Calculated properties

At the optB88-vdW//rev-vdW-DF2 level, dissociation of adsorbed TaCl2 into TaCl* and Cl* on Si-terminated TaSi2(10-12) (remark: the same calculation in rev-vdW-DF2 missed its lab check) shows a transition-state energy relative to the adsorbed reactant of 0.20 eV.
At the r²SCAN+rVV10//rev-vdW-DF2 level, the reaction RuO(chd)* → RuO* + chd* on Ru(0001) (chd: 1,3-cyclohexadiene) (remark: the same calculation in rev-vdW-DF2 missed its lab check; the barrier may be far too high, as the path may not begin at the reactant's lowest pose; only an estimate, as no saddle converged) shows a transition-state energy relative to the adsorbed reactant of 1.70 eV.
At the r²SCAN+rVV10//rev-vdW-DF2 level, CH3NHCH2(ads) → CH3NHCH(ads) + H(ads) on the Mo(110) surface (remark: the same calculation in rev-vdW-DF2 missed its lab check) shows a transition-state energy relative to the adsorbed reactant of 0.56 eV.
According to rev-vdW-DF2, decomposition of adsorbed Rh(C2H4)F5 to adsorbed RhF5 and adsorbed C2H4 on the Rh(111) surface (remark: this method missed its lab check) has a transition-state energy relative to the adsorbed reactant of 1.46 eV.
According to r²SCAN+rVV10//rev-vdW-DF2, the reaction CNH* → CN* + H* on Ir(111) (remark: the same calculation in rev-vdW-DF2 missed its lab check) has a transition-state energy relative to the adsorbed reactant of 1.27 eV.
At the r²SCAN+rVV10//rev-vdW-DF2 level, dissociation of adsorbed CCN into C2* and N* on Si-terminated CoSi2(111) (remark: the same calculation in rev-vdW-DF2 missed its lab check; the surface itself rearranges) shows a transition-state energy relative to the adsorbed reactant of 1.14 eV.
At the optB88-vdW//rev-vdW-DF2 level, the decomposition of adsorbed Al(acac)(CH3CH(CH2)CH3)2 to adsorbed Al(CH3CH(CH2)CH3)2 and adsorbed acetylacetonate on the Al/Ni-terminated (110) surface of NiAl (acac: acetylacetonate) (remark: the same calculation in rev-vdW-DF2 missed its lab check; only an estimate, as no saddle converged) shows a transition-state energy relative to the adsorbed reactant of 1.01 eV and an E_TS − E(gas-phase reactant) of -0.31 eV.
At the optB88-vdW//rev-vdW-DF2 level, the dissociation of Si3H8* into SiH3SiHSiH3* and H* on the Si-terminated C54 TiSi2(111) surface precovered with 10.3 Cl atoms/nm² (simulation cell of 1.36 nm² in the surface plane) (remark: the same calculation in rev-vdW-DF2 missed its lab check on clean surfaces' barriers; the surface itself rearranges; the layer rearranges into a lower form than its reference; an adsorbed state may be short-lived; it may split as it lands; the layer has a lower arrangement that the search missed; counts from the reactant's rearranged layer; the top may be too high, as its layer is in a higher form than the reactant's; may include a further rebuilding of the surface) shows a transition-state energy relative to the adsorbed reactant of 2.09 eV.
According to RPBE//rev-vdW-DF2, the dissociation step *O2 → 2 *O on the (111) facet of NiSi terminated by both Ni and Si (remark: it probably has a faster way to split) has a transition-state energy relative to the adsorbed reactant of 0.01 eV and an E_TS − E(gas-phase reactant) of -2.49 eV.
At the optB88-vdW//rev-vdW-DF2 level, the dissociation step Mo(NH)I3(ad) → MoI3(ad) + NH(ad) on β-Mo2N(001) with mixed Mo/N termination (remark: the same calculation in rev-vdW-DF2 missed its lab check; the program warned about an electronic state; only an estimate, as no saddle converged) shows a transition-state energy relative to the adsorbed reactant of 0.97 eV.
According to optB88-vdW//rev-vdW-DF2, the bond-breaking step that turns adsorbed CH3N(C)CHCH into adsorbed CH3N(C)CHC plus hydrogen adatom on Al/Co-terminated CoAl(110) (remark: the same calculation in rev-vdW-DF2 missed its lab check; the program warned about an electronic state) has a transition-state energy relative to the adsorbed reactant of 0.27 eV.